First-principles data

| compound | space group | system | functional | result |
|---|---|---|---|---|
| cubic carbon | Fd-3m | complex of substitutional O and substitutional Sn (OC–SnC), charge +1, spin 1/2, about Cs symmetry, nucleus: C with 4 C at 1.53 to 1.55 Å, 2.35 Å from the atom with the most spin | DFT-HSE06 | isotropic HFCC for ¹³C 21.8 MHz; axial component b of the carbon-13 hyperfine tensor (A∥ = a + 2b) 3.11 MHz; net spin within the atom's Voronoi cell 0.024 electrons; site-projected net spin of s character (PAW sphere) 0.003 electrons; site-projected net spin of p character (PAW sphere) 0.014 electrons |
| 4H-SiC | P63mc | F on C's site next to vanadium (V, which isn't a vacancy) on Si's site, 4H polytype, charge -1, spin 3/2, on the hexagonal site of Si and the quasi-cubic site of C, about Cs symmetry, nucleus: C with 4 Si at 1.88 to 1.93 Å, 3.45 Å from the atom with the most spin, mean of 2 alike | PBEsol on HSE06 geometries | isotropic HFCC for ¹³C 10.3 MHz; axial component b of the carbon-13 hyperfine tensor (A∥ = a + 2b) 1.37 MHz; net spin within the atom's Voronoi cell 0.044 electrons |